formula & symmetry & method & result \\
\hline
VSn₃Cu₈Se₄S₈ & Cm & HSE06 hybrid DFT & theoretical band gap 0.00 eV \\
olivine Mg₂SiO₄ & - & r2SCAN for the defects, against the other code's G0W0 band edges & p-type doping limit above G0W0's valence-band top 1.97 eV; n-type doping limit below G0W0's conduction-band bottom 1.17 eV \\